Calculated properties

## Bi₂Pd intermetallic (space group #225), (110) face, slab thickness = 9.5 Å
HSE06 hybrid DFT results
remark: doubtful
DOS near EF (about ±0.2 eV): 0.418 states/eV per atom

## (100)-oriented UOS surface (space group #129), slab thickness = 5.6 Å
r2SCAN meta-GGA results
remark: doubtful: the cell isn't fully relaxed
ionization energy: 4.39 eV

## ZrNb₃Al₂C₂ (zirconium niobium aluminum carbide) (space group #156), B incorporated on the C sublattice (next to 3 Nb and 3 Zr), substitution level 1/8
HSE06 hybrid DFT results
remark: doubtful
ΔE_sub: 0.79 eV

## CuIn2Bi2 (space group C2/c), Cd substituting for In, 1 in 12
HSE06 hybrid DFT results
DOS near EF (about ±0.4 eV): 0.337 states/eV per atom

## SrI₂ (strontium iodide) (space group #166), 2D form, layer count 2
HSE06+D3 results
average electron effective mass: 0.58 mₑ

## InGa3P3Sb (space group Pm)
r2SCAN meta-GGA results
bulk modulus B0: 70 GPa

## Li2Sb (space group P-62c), Ga substituting for Sb (11-fold site), 1 in 12
GGA-PBEsol results
remark: doubtful
ΔE_sub: 1.78 eV

## C14 Laves phase NbCo₂, Fe incorporated on the Co sublattice (site 1 of 2), substitution level 1/24
PBEsol+DMFT results
largest long-lived d-shell local moment in the paramagnetic state: 1.187 Bohr magnetons
largest equal-time local magnetic moment of any d shell: 2.119 Bohr magnetons

## spinel CdIn₂Se₄, neutral antisite In on the Cd sublattice, 28-atom simulation cell, with respect to the elemental phases
TM results
remark: doubtful: it includes the strain energy of another functional's geometry
E_f: 0.54 eV

## Ca₃Mg₂Ag intermetallic (space group #123), In incorporated on the Mg sublattice, substitution level 1/8
r2SCAN meta-GGA results
ΔE_sub: -1.07 eV

## Pt₂GaSi (platinum gallium silicide) (space group #11), (001) face, slab thickness = 6.2 Å
DFT-LDA results
work function Φ: 4.20 eV

## Ca₃Zn₂As₄ (calcium zinc arsenide) (space group #12), Ga incorporated on the Zn sublattice, substitution level 1/8
GGA-PBEsol results
ΔE_sub: 0.08 eV

## TiTaAl₂C₄ (titanium tantalum aluminum carbide) (space group #12), (010) face, slab thickness = 6.2 Å
DFT-LDA results
ionization energy: 5.22 eV

## Ir₃Pt intermetallic (space group #123)
LAK results
DOS near EF (about ±0.4 eV): 1.002 states/eV per atom

## W₂V₂S₅Se₃ (space group #156), neutral vanadium vacancy (next to 6 S), periodic cell with 36 atoms
optB88-vdW results
DOS near EF (about ±0.4 eV): 0.240 states/eV per atom
maximum atom-resolved spin moment: 0.904 Bohr magnetons

## CoPdNi₆ intermetallic (space group #65), Au incorporated on the Ni sublattice (site 3 of 3), substitution level 1/24
r2SCAN+rVV10 results
remark: doubtful: it includes the strain energy of another functional's geometry
ΔE_sub: 0.68 eV